Simulation summary

According to DFT (r2SCAN), monoclinic lithium triniobate (space group P2₁/m, no. 11) has a lattice parameter a of 3.804 angstrom, a b-axis length of 8.830 angstrom and a unit-cell edge length c of 10.51 angstrom.
At the DFT (r2SCAN) level, trigonal RhGe₄ (space group P3₁21, no. 152) shows a theoretical energy gap of 0.00 eV. In experiments on it, the band gap is 0 eV (hexagonal, a metal, no gap).
At the hybrid DFT (HSE06) level, Sn_Ge in tetragonal MgAu₆Ge (space group P4/mmm, no. 123) (on 1 of 4 sublattice sites) shows a substitution energy of -0.61 eV.
According to PET-MAD-S 1.6 (machine-learned potential), orthorhombic AgCuIn₂Te₂S₂ (space group Fmm2, no. 42) has a Voigt–Reuss–Hill shear modulus of 16.44 GPa, an E_Hill of 44.62 GPa, a maximum phonon frequency at Γ (simulation cell) of 280.5 cm-1, a formation energy referenced to the I4̄2m phases of AgCuIn₂S₄ and AgCuIn₂Te₄ of 35.48 meV atom⁻¹, a νH of 0.357 and a vL (polycrystal) of 3.660 km s⁻¹.
At the optB88-vdW level, hexagonal Ru₂B₃ (space group P6₃/mmc, no. 194) shows a N(E) within ~0.4 eV of EF of 0.214 states/eV per atom.
At the BEEF-vdW level, pseudobrookite-type dialuminium titanium pentaoxide shows a theoretical maximum bandgap in the neighbourhood of the Fermi energy of 3.055 eV and a theoretical highest occupied to lowest unoccupied eigenvalue gap of 3.055 eV.
According to r²SCAN+D3(BJ), a two-dimensional (2D) nanosheet of orthorhombic MoSSe (space group Pnnm, no. 58) (2-layer stack) has an IP of 5.43 eV.
At the MACE-MPA-0 (machine-learned potential) level, neutral Nb_Ta (next to 8 Ta) in tetragonal Ta₈Nb (space group I4/mmm, no. 139) (27-atom supercell, Nb-rich conditions) shows a formation enthalpy of -0.02 eV.
At the vdW-DF-C09 level, O substituting for F in SrCuF4 (space group I4/mcm) (1 in 16) (remark: doubtful: it includes the strain energy of another functional's geometry) shows a substitution energy of 1.93 eV.
At the DFT (r2SCAN) level, neutral V_Zn in cubic BaCaZnIn (space group F4̄3m, no. 216) (simulation box of 32 atoms) shows a N(E) within ~0.4 eV of EF of 0.720 states/eV per atom.
According to SevenNet-0 (machine-learned potential), S substituting for Se in Y2Ga2Se (space group R-3m) (1 in 7) has a substitution energy of -0.30 eV.
At the hybrid DFT (HSE06) level, neutral Laᵢ in orthorhombic Mg₄La₂NiAu (space group Amm2, no. 38) (simulation box of 32 atoms) shows a N(E) within ~0.4 eV of EF of 0.512 states/eV per atom.
At the r²SCAN+SOC level, the hexagonal Nb₂CuC(112̄0) surface (space group P6₃/mmc, no. 194) (film 4.7 angstroms in thickness) shows a WF of 3.65 eV.
According to BEEF-vdW, monoclinic In₃Se₂S₂ (space group C2/m, no. 12) has a N(E) within ~0.2 eV of EF of 0.194 states/eV per atom.
At the optPBE-vdW level, neutral Hᵢ in trigonal RbMgIrCl₆ (space group P312, no. 149) (simulation box of 27 atoms) shows a total magnetization of the cell of 1 μB and a maximum atom-resolved spin moment of 0.541 μB.
According to hybrid DFT (HSE06), Cd_Al (site 3 of 3) in monoclinic In₂Ga₂Al₃As₇ (space group Cm, no. 8) (on 1 of 9 sublattice sites) (remark: doubtful: the run may have ended in a false, metastable or unconverged electronic or spin state) has a theoretical maximum bandgap in the neighbourhood of the Fermi energy of 0.919 eV.
At the PET-OMat-S (machine-learned potential) level, neutral V_Ru in tetragonal Sr₂RuRhGe₂ (space group P4̄m2, no. 115) (24-atom supercell, elemental reference states) (remark: doubtful: it relaxed to a cell whose proportions differ from the given one's by over 8%) shows a formation enthalpy of 1.20 eV.
At the r²SCAN+rVV10 level, neutral Mn_As (next to 3 Mn and 6 Nb) in hexagonal NbMnAs (space group P6̄2m, no. 189) (simulation box of 27 atoms) (remark: not the ground state; doubtful) shows a maximum atom-resolved spin moment of 3.429 μB.
At the PBEsol+D3(BJ) level, orthorhombic Ca₂PF (space group Pmmn, no. 59) shows a theoretical energy gap of 1.06 eV.
According to DFT (LDA), Al_Zn (site 1 of 2) in orthorhombic Cd₂Zn₃O₅ (space group Imm2, no. 44) (on 1 of 9 sublattice sites) (remark: doubtful: it includes the strain energy of another functional's geometry) has a substitution energy of -3.44 eV.
At the DFT (r2SCAN) level, the monoclinic Nb₂VC₂(001) surface (space group C2/m, no. 12) (film 5.5 angstroms in thickness) shows a N(E) within ~0.2 eV of EF of 0.692 states/eV per atom.
At the DFT (r2SCAN) level, the rhombohedral Ti₂Au₂C(101̄1) surface (space group R3̄m, no. 166) (film 10.5 angstroms in thickness) shows a theoretical energy gap of 0.00 eV.
According to hybrid DFT (HSE06), neutral V_Mg (6-fold site) in hexagonal Mg₂Ge₃O₈ (space group P6₃mc, no. 186) (26-atom supercell, elemental reference states) (remark: doubtful: it includes the strain energy of another functional's geometry) has a formation enthalpy of 10.73 eV.
At the DFT (PBEsol) level, Ga substituting for Ir in Ca4IrO6 (space group R-3c) (1 in 4) shows a total magnetization of the cell of 4 μB and a maximum atom-resolved spin moment of 0.645 μB.
At the optPBE-vdW level, vanadium substituting for Ga in Ti₂GaC MAX phase (on 1 of 8 sublattice sites) (remark: doubtful: it includes the strain energy of another functional's geometry) shows a substitution energy of 2.23 eV.
According to OFR2, hexagonal Zr₅CuSb₃ (space group P6₃/mcm, no. 193) has a N(E) within ~0.4 eV of EF of 0.593 states/eV per atom.
According to HSE06@PBE, orthorhombic In₂AlSb₃ (space group Imm2, no. 44) has a theoretical minimum direct energy gap of 0.776 eV.
At the DFT (r2SCAN) level, monoclinic SrLa₃Pd₄As₄ (space group C2/m, no. 12) shows a N(E) within ~0.4 eV of EF of 0.229 states/eV per atom, a Voigt–Reuss–Hill shear modulus of 38.02 GPa, an E_Hill of 100.1 GPa, a formation energy referenced to the P63/mmc phases of LaPdAs and SrPdAs of -14.08 meV atom⁻¹, a νH of 0.317 and a vL (polycrystal) of 4.352 km s⁻¹.
At the HSE06+D3(BJ) level, a sheet of ScTeI (space group P3m1) (1 layer) (remark: doubtful) shows an IP of 5.52 eV.
According to hybrid DFT (HSE06), Ga_Sn in monoclinic Au₅Ag₅Sn₂ (space group C2/m, no. 12) (on 1 of 6 sublattice sites) has a substitution energy of -0.08 eV.
According to DFT (LDA), the rhombohedral BaPdNiGa(112̄0) surface (space group R3m, no. 160) (film 6.4 angstroms in thickness) (remark: doubtful: it includes the strain energy of another functional's geometry) has a surface formation energy of 1.23 J m-2.
According to PET-MAD-S 1.6+D3(BJ) (machine-learned potential), As_Se in monoclinic Cu₂HgSiSe₂Te₂ (space group C2, no. 5) (on 1 of 8 sublattice sites) has a substitution energy of 0.79 eV.